According to DFT (r2SCAN), F$_{6}$HfZn [Fm$\bar{3}$m] has an average electron effective mass of 0.60 m0.